## OH-terminated α-cristobalite SiO<sub>2</sub>(101) bearing 4.9 single Si–OH groups per square nanometer, Y atom (bonded to 15 C, and to O of the surface) of intact adsorbed Y(EtCp)3, at a coverage of 0.61/nm²
r²SCAN on r²SCAN+rVV10 geometries results
Y Bader charge (ground state): 1.98 e
Y Bader charge (core-hole state, incl. hole charge): 2.03 e
change in adsorbate Bader electron population from the ground state to the core-hole state (overestimates electron transfer): 0.09

## Ni3Si (Pm-3m), Y migration by the vacancy mechanism, on Ni's site, paired with a vacancy of Ni
r²SCAN results
Bader charge on Y at the saddle point: 1.42 e
local magnetic moment on Y in the transition state: 0 μ_B
relaxation volume at the saddle point: 15.7 Å³
shortest Y-Ni interatomic distance at the saddle point: 2.52 Å
shortest Y-Si interatomic distance at the saddle point: 2.73 Å

## hafnium mononitride (Fm-3m), vacancy-mediated migration of yttrium, substitutional on the Hf site, paired with V_Hf
r²SCAN results
Bader charge on Y at the saddle point: 1.78 e
local magnetic moment on Y in the transition state: 0 μ_B
relaxation volume at the saddle point: 9.8 Å³
shortest Y-N interatomic distance at the saddle point: 2.30 Å

## orthorhombic Hf<sub>0.5</sub>Zr<sub>0.5</sub>O<sub>2</sub> slab between the (111) surfaces of two TiN electrodes, with a further 5.6 O atoms per square nanometre, added Y atom (bonded to 7 O at 2.16 to 2.69 Å; 2.9 Å into the orthorhombic Hf0.5Zr0.5O2 from the electrode's outer plane that the polarization points towards) at Y on Hf's site (2.9 Å into the orthorhombic Hf0.5Zr0.5O2 from the electrode's outer plane that the polarization points towards) in a stack
r²SCAN results
remark: one small model of the interface; the oxide has a head-to-head domain wall
Y Bader charge (ground state): 2.16 e
number of extra electrons on the core-ionised atom in bands within approximately 1 eV of the Fermi level: 0.42

## single interstitial Y atom in a-Cu<sub>50</sub>Ta<sub>50</sub>, inserted into the largest voids, then relaxed, average over sites
r²SCAN results
remark: a learned potential made the glass
Bader charge of Y at the saddle point of the lowest-barrier hop: 1.37 e
volume of the Bader basin of Y at the easiest hop's saddle: 14.2 Å³
magnetic moment of Y at the saddle point of the lowest-barrier hop: 0 μ_B
d<sub>min</sub>(Y–X), X = any atom, at the lowest-energy-barrier saddle point: 2.57 Å

## Y substituted at the Ta position in non-crystalline Ta<sub>40</sub>W<sub>35</sub>Si<sub>25</sub>, avg. over sites
r²SCAN results
remark: a learned potential made the glass
Q<sub>B</sub>(Y): 1.36 e
Bader volume of Y: 13.0 Å³
atomic magnetic moment of Y: 0 μ_B
minimum interatomic distance to Y: 2.66 Å

## monoclinic hafnium dioxide, C<sub>O</sub>-Y<sub>Hf</sub> associate, charge +3, on the O site with 3 Hf at 2.04 to 2.14 Å, atom: Y with 6 O at 2.15 to 2.35 Å and 1 C at 2.70 Å, part of the defect
r²SCAN results
net Bader charge on Y in the ground state: 2.22 e